At the LC-ωPBE + transition-state theory with a kT/h prefactor level, a Ge3≡Ge• dangling bond near the Al2O3/Ge(001) interface (0.6 Å into the Ge from interface 2, the lower (001) face of Ge against Al2O3, total charge 0, reaction: among the atoms of Ge• + HCl, a step that breaks O-Al, Al-Cl, O-H and Al-Cl and forms Ge-Cl, Ge-H and Al-O) (remark: one path at one site in one model; a more direct path may be much lower; not checked against measurements) shows a log10 of the zero-point-corrected forward rate per second (at 125 °C) of -20.5, a log10 of the zero-point-corrected forward rate per second (at 400 °C) of -6.6, a log10 of the zero-point-corrected reverse rate per second (at 125 °C) of 4.6 and a log10 of the zero-point-corrected reverse rate per second (at 400 °C) of 8.3. According to DFT (r2SCAN), an In atom (with a share of the trapped electrons; neighbours O at 2.12, 2.17, 2.25 and 2.30 Å; nearest metal In at 2.85 Å; 4.11 Å from the defect) at interstitial H (charge -1; as a hydroxyl; nearest metals Zn at 2.5 Å, In at 2.5 Å, Zn at 2.6 Å, In at 2.7 Å and Zn at 2.7 Å) in amorphous In-Zn-O with In:Zn = 1:3 (remark: such values missed their lab check, which had only other elements; a learned potential made the glass; it may ionize in a larger cell; metals trap two of the electrons, and in HSE06 such forms are almost never as stable as charge +1; the sign means little, as η is near 1) has a quadrupole coupling C_Q of ¹¹⁵In of 242 MHz and a field-gradient asymmetry η of 0.88. According to HSE06 on r2SCAN geometries, an In atom (bonded to 6 O at 2.07 to 2.34 Å) in amorphous InGaZnO_x (In/Ga/Zn molar ratio 2/1/3) (sample 7, generated by quenching, no defect introduced) (remark: such values missed their lab check, which had only other elements; a learned potential made the glass; the sign means little, as η is near 1) has a quadrupole coupling C_Q of ¹¹⁵In of 220 MHz. According to DFT (r2SCAN), a Zn atom (with a share of the trapped electrons; neighbours O at 1.95, 1.96 and 2.07 Å; nearest metal Zn at 2.45 Å; 1.98 Å from the defect) at an O vacancy holding one H (charge -1; as H on metal; the missing O was bonded to 1 Ga and 3 Zn; nearest metals Zn at 1.7 Å, Ga at 1.9 Å, Zn at 1.9 Å, Zn at 2.0 Å and Zn at 3.5 Å) in amorphous Ga-Zn-O with Ga:Zn = 1:2 (remark: not checked against measurements; a learned potential made the glass; it may ionize in a larger cell; metals trap two of the electrons, and in HSE06 such forms are almost never as stable as charge +1; without the cell's charged background, about 0.2 eV higher per unit of positive charge; with the core hole its sign may differ) has an initial-state Zn 1s binding-energy shift (relative to its element's mean in the defect-free film) of 0.14 eV and an initial-state Zn 1s binding-energy shift (relative to the same atom without the defect) of 0.31 eV. According to DFT-PBEsol, the band of the rock of NH2 bonded to Si (4 modes per cell) at the reacting site before the step N-H* + Hf(MeCp)2Me(OMe) → N-Hf(MeCp)2(OMe)* + CH4 on β-phase Si3N4 (0001) surface with areal densities of 6.0 NH2/nm² and 6.0 NH/nm² (1.5 nm² per periodic cell) (remark: not checked against measurements; rough, from few k-points) has an infrared intensity (per cell, summed over both in-plane directions) of 510 km/mol. At the r2SCAN ΔSCF on r2SCAN+rVV10 geometries level, a C atom (in C8H21HfN2O; bonded to 2 H, N and C; one of 4 alike) of the adsorbed product of the step O-Hf(NEt2)3* + H2O → O-Hf(NEt2)2(OH)* + HNEt2 (earlier: Hf(NEt2)4 binds at O-H and loses NEt2 as HNEt2) on α-cristobalite SiO2(101) with 4.9 Q³ silanols/nm² (surface coverage 0.61 nm⁻²) (remark: not checked against measurements; the product may have lower forms) shows a core-level C 1s binding-energy shift (relative to C bonded to 2 H, N and C in gaseous Hf(NEt2)4, a mean over 8 such atoms) of -0.13 eV, an initial-state part of the C 1s shift (relative to C bonded to 2 H, N and C in gaseous Hf(NEt2)4, a mean over 8 such atoms) of 0.33 eV and a final-state (screening) part of the C 1s shift (relative to C bonded to 2 H, N and C in gaseous Hf(NEt2)4, a mean over 8 such atoms) of -0.46 eV. According to r2SCAN+rVV10//rev-vdW-DF2, CH2CHCH adsorbed on Ni-terminated δ-Ni2Si(100) (axes b < a < c) precovered with 5.7 SiCl per nm² (1.05 nm² cell) (remark: the same calculation in rev-vdW-DF2 missed its lab check on clean surfaces; the layer rearranges into a higher form than its reference, and a lower one may exist) has a formation energy (against CH4(g) and H2(g)) of 3.53 eV and a change in adsorption energy from the clean surface (positive if weaker) of 0.48 eV. At the PBEsol on r2SCAN geometries level, vacancy-mediated migration of Zn in hexagonal Pd2Si (P-62m) (at a Pd lattice site with a paired Pd vacancy, rich limits bounded by the pure elements or by spontaneously forming vacancies, no competing compounds included) (remark: the same calculation in r2SCAN missed its lab check; diffusion in real samples may be far faster) shows an activation energy of diffusion with equilibrium vacancies (Pd-rich) of 2.88 eV and an activation energy of diffusion with equilibrium vacancies (Si-rich) of 1.74 eV. At the optB88-vdW//rev-vdW-DF2 level, the reaction Al(N(CH3)2)2(dmap)* → Al(N(CH3)2)(dmap)* + N(CH3)2* on Al-terminated NiAl(100) (dmap: 1-dimethylamino-2-propoxide) (remark: the same calculation in rev-vdW-DF2 missed its lab check) shows an activation barrier from the adsorbed reactant of 0.61 eV and an energy of the transition state relative to the gas-phase reactant of -2.87 eV. According to DFT (r2SCAN), Ge on As's site at the B core of the 30° Shockley partial in BAs (F-43m) (Burgers vector 1/6⟨112⟩, line along ⟨110⟩, glide plane (111), core structure: glide set, with its core atoms paired along the line, one defect per 13.5 Å of line) has a distance from Ge to its nearest atom (at the core, charge -1) of 2.04 Å, a Löwdin charge of Ge (at the core, charge -1) of 0.38 e, a distance of its best site from the core's centre (charge -1) of 3.1 Å and an excess Voronoi volume of its best site in the clean core (charge -1) of 7.3 %. According to optB88-vdW//rev-vdW-DF2, the reaction ZrF4(g) + 4 SiH2Cl2(g) → ZrSi2(s) + 2 SiF2(g) + 8 HCl(g) (remark: this method missed its lab check, putting depositions too far uphill) has an electronic reaction energy of 8.77 eV, a reaction free energy with each gas at 1 bar (200 °C) of 5.54 eV, a reaction free energy with each gas at 1 bar (300 °C) of 4.91 eV and a reaction free energy with each gas at 1 bar (400 °C) of 4.28 eV. According to r2SCAN+rVV10, a Cl atom (bonded to W, and to Co of the surface) of intact adsorbed WCl5 on bare Co(0001) (coverage 1.19 per nm²) has a bond length Cl-W of 2.39 Å, a bond length Cl-Co (to the surface) of 2.32 Å and a height above the adsorbate-free surface's top heavy atom of 2.4 Å.